formula; system; functional; remark; reflected Ar kinetic energy [eV]; fraction of incident energy retained by the reflected Ar [%]; Ar reflection angle (from the surface normal) [deg]; angular deflection of the scattered argon from its initial direction [deg]
β-Si3N4(0001) (clean, reconstructed surface); one impact of a neutral 35 eV Ar atom, incident along the normal, aimed at a point 0.1 Å from the highest Si atom, on a line that passes 0.10 Å from Si 0.6 Å below the top and 1.66 Å from N at the top, slab at 0 K; r²SCAN molecular dynamics; "not checked against measurements; one trajectory, not a mean"; 2.16; 6.2; 18; 162